DFT results

## Cd3SeTe4Zn2(010) surface (Imm2), 8.8 Å film
SOGGA results
electron affinity χ: 3.95 eV